At the r²SCAN+rVV10 level, PtRbH2Cl8 (P-1) shows a μ_0M of 0.041 T.

At the r²SCAN+U level, Pu3RbF10 (C2/m) shows a μ_0M of 0.78 T.

At the r²SCAN+U level, NiNa6F8 (Fm-3m) shows a μ_0M of 0.12 T.

According to r2SCAN, ZnNi3 (Cmmm) has a μ_0M of 0.37 T and a spin polarisation at the Fermi level of -56 %.